DFT results

Within GGA-PBE, InGaO3 [R-3] ([1-100] axis strained uniaxially by -2.4%) (remark: doubtful) is found to have a hole eff. mass (directional harmonic avg.) of 1.452 mₑ and a tension-positive uniaxial stress of -5.144 GPa.
Within revPBE+D3(BJ), ordered InSe0.75S0.25 [P3m1] is found to have a hole eff. mass (directional harmonic avg.) of 0.157 mₑ.
Within rev-vdW-DF2, In3Ga3S2Se4 [Cm] (uniaxial ε_[100] = -3%, ε⊥ = 0) is found to have a hole eff. mass (directional harmonic avg.) of 0.138 mₑ, an E_strain of 2.844 meV per atom and a tension-positive uniaxial stress of -1.117 GPa.
InAlS3 [P6_3/mmc] was studied in AM05, where its hole eff. mass (directional harmonic avg.) equals 0.782 mₑ.
ordered Cd0.5Zn0.5S0.5Se0.5 [P3m1] (+0.75% isotropic strain within the (0001) plane) was studied in TASK, where its hole eff. mass (directional harmonic avg.) equals 0.487 mₑ.
ordered KCl0.5Br0.5 [P4/mmm] (under 4.5 GPa) was studied in GGA-PBE, where its hole eff. mass (directional harmonic avg.) equals 1.171 mₑ.
ordered Sn0.75Ge0.25O [Cm] (under 4 GPa) was studied in GLLB-SC, where its hole eff. mass (directional harmonic avg.) equals 1.041 mₑ.
Within GGA-PBE, Zr2TiSiO8 [Cmmm] is found to have a hole eff. mass (directional harmonic avg.) of 2.056 mₑ.
Within DFT-LDA, ordered CdTe0.25S0.75 [P-43m] ([111] axis strained uniaxially by +0.8%) is found to have a hole eff. mass (directional harmonic avg.) of 0.171 mₑ, an E_strain of 0.340 meV per atom and a tension-positive uniaxial stress of 0.517 GPa.
PbGeO2 [Cmc2_1] was studied in GGA-PBEsol (remark: doubtful), where its hole eff. mass (directional harmonic avg.) equals 2.048 mₑ.
ordered Cd0.5Zn0.5Te [P3m1] was studied in GGA-PBEsol, where its hole eff. mass (directional harmonic avg.) equals 0.187 mₑ.
Ga2AlP3 [P3m1] was studied in DFT-LDA, where its hole eff. mass (directional harmonic avg.) equals 0.236 mₑ.